Formula & Case & Method & Remark & Result \\
\hline
C2H4 adsorbed on bare hexagonal La2O3(0001) & coverage 0.83 per nm², intact & rev-vdW-DF2//r2SCAN+rVV10 & - & adsorption energy (negative if bound) -0.31 eV \\
SiMe3(NMe2) adsorbed on bare tetragonal W2N(001), of the β-Mo2N type & adsorbed as the whole molecule, 0.68 per square nanometre & rev-vdW-DF2 & the same calculation in r2SCAN+rVV10 missed its lab check; the surface is metastable, as it has a lower form; at best metastable, as a reacted form is lower in r2SCAN+rVV10 & adsorption energy (negative if bound) -1.46 eV \\
SiH$_3$Cl_ad on the NiSi(111) facet terminated by both Ni and Si and already bearing CH$_2$CHCH$_2$ at a surface density of 1.7 nm⁻² & supercell area of 1.16 nm² & optB88-vdW//rev-vdW-DF2 & the same calculation in rev-vdW-DF2 missed its lab check on clean surfaces & adsorption energy E$_{ads}$ (negative = bound) -0.44 eV \\
CH$_3$ on ethylbenzene-modified Mo(321) (1.2 ethylbenzene molecules nm⁻²) & 1.67 nm² cell, PhEt: ethylbenzene & optB88-vdW//rev-vdW-DF2 & the same calculation in rev-vdW-DF2 missed its lab check on clean surfaces & adsorption energy E$_{ads}$ (negative = bound) -2.75 eV \\
SiHCl3 adsorbed on bare Cu(100) & coverage 0.99 per nm², intact & vdW-DF2 & the same calculation in r2SCAN+rVV10 missed its lab check; at best metastable, as a reacted form is lower in r2SCAN+rVV10 & adsorption energy (negative if bound) -0.34 eV \\
AlHCl2 adsorbed on Al/Cu-terminated η2-CuAl(001) (axes b < c < a) & - & rev-vdW-DF2 & this method missed its lab check & adsorption energy E$_{ads}$ (negative = bound) -2.09 eV; E$_f$ [reference phases: Al(s), HCl(g), H$_2$(g)] -3.76 eV \\
CH$_3$CH$_2$OH(ads) on PF$_3$-precovered Ir(111) with a PF$_3$ areal density of 2.9 × 10^14 cm⁻² & supercell area of 1.03 nm² & optB88-vdW//rev-vdW-DF2 & the same calculation in rev-vdW-DF2 missed its lab check on clean surfaces & adsorption energy E$_{ads}$ (negative = bound) -0.93 eV; change in adsorption energy relative to the clean surface (positive = weaker binding) -0.11 eV \\
HBr adsorbed on Ge(100)-(2×1) with one SH and one H per dimer, all SH on the same side of the row & adsorbed as the whole molecule, 0.78 per square nanometre & RPBE-D3//r2SCAN+rVV10 & not checked against measurements & adsorption energy (negative if bound) -0.34 eV \\
NH2 adsorbed on AlN(10-10), with one NH2 on each top Al and one H on each top N & adsorbed as the whole molecule, 1.08 per square nanometre & r2SCAN+rVV10 & not checked against measurements & adsorption energy (negative if bound) -0.38 eV \\
AlH$_3$(N(CH$_3$)$_3$) on Al/Ni-terminated NiAl(110) with 2.1 PF$_3$ nm⁻² preadsorbed & supercell area of 0.94 nm² & RPBE//rev-vdW-DF2 & the same calculation in rev-vdW-DF2 missed its lab check on clean surfaces & adsorption energy E$_{ads}$ (negative = bound) -0.96 eV; change in adsorption energy relative to the clean surface (positive = weaker binding) 0.09 eV \\
AlH(CH$_3$)$_2$ on Al-terminated θ-CuAl$_2$(001) with 6.8 preadsorbed I atoms per nm² & supercell area of 1.46 nm² & r2SCAN+rVV10//rev-vdW-DF2 & the same calculation in rev-vdW-DF2 missed its lab check on clean surfaces; the surface itself rearranges; an adsorbed state may be short-lived & adsorption energy E$_{ads}$ (negative = bound) -1.16 eV \\
Ru(tmm)(CO)3 adsorbed on Al-terminated RuAl(100) precovered with 14.9 Al per nm² & 1.61 nm² cell, tmm: trimethylenemethane & optB88-vdW//rev-vdW-DF2 & the same calculation in rev-vdW-DF2 missed its lab check on clean surfaces; the surface itself rearranges; an adsorbed state may be short-lived; the layer is metastable & adsorption energy E$_{ads}$ (negative = bound) -2.54 eV \\
Mo(CO)6 on Si-terminated tetragonal MoSi2(112) with 4.8 preadsorbed I atoms per nm² & supercell area of 1.65 nm² & rev-vdW-DF2 & this method missed its lab check on clean surfaces & adsorption energy E$_{ads}$ (negative = bound) -0.37 eV \\
CO adsorbed on Al/Co-terminated CoAl(110) precovered with 5.5 AlCl per nm² & 0.91 nm² cell & RPBE//rev-vdW-DF2 & the same calculation in rev-vdW-DF2 missed its lab check on clean surfaces & adsorption energy E$_{ads}$ (negative = bound) -1.73 eV; change in adsorption energy relative to the clean surface (positive = weaker binding) 0.17 eV \\
hexafluoroacetylacetone (enol) adsorbed on Si(100)-(2×1), with one F on each dimer atom & coverage 0.85 per nm², intact & rev-vdW-DF2//r2SCAN+rVV10 & not checked against measurements; at best metastable, as a reacted form is lower in r2SCAN+rVV10 & adsorption energy (negative if bound) -0.40 eV \\
Si$_3$H$_8$ adsorbed on Si-terminated CoSi$_2$(111) precovered with 4.0 cyclopentadienyl (Cp) per nm² & supercell area of 1.49 nm² & rev-vdW-DF2 & this method missed its lab check on clean surfaces; the layer has a lower arrangement that the search missed & adsorption energy E$_{ads}$ (negative = bound) -0.60 eV \\